| crystal | space group | system | functional | remark | result |
|---|---|---|---|---|---|
| monoclinic K2Ge2Br4ICl | No. 6 | - | SCAN | doubtful | hole mass (harmonic mean over directions) 1.428 m_e |
| monoclinic Au2AgCsSe2 | No. 12 | -0.8% equibiaxial strain in (001) | r2SCAN | - | hole mass (harmonic mean over directions) 0.485 m_e; energy relative to the unstrained cell 0.199 meV/atom; mean in-plane stress, positive in tension -0.132 GPa |
| triclinic Ga2MgSSe3 | No. 1 | - | PBEsol | - | hole mass (harmonic mean over directions) 0.489 m_e |
| trigonal HfSrSb2O8 | No. 164 | - | MGGAC | doubtful | hole mass (harmonic mean over directions) 3.930 m_e |